Within r²SCAN, the 48 Ga atoms in amorphous In-Ga-Zn-O (In:Ga:Zn = 1:4:1) (defect-free, quenched sample 7) (remark: not checked against measurements; a learned potential made the glass) is found to have a mean initial-state 1s binding energy of the 27 Ga atoms bound to 4 O minus that of all Ga atoms of 0.05 eV, a mean initial-state 1s binding energy of the 18 Ga atoms bound to 5 O minus that of all Ga atoms of -0.05 eV and a mean initial-state 1s binding energy of the 3 Ga atoms bound to 6 O minus that of all Ga atoms of -0.16 eV.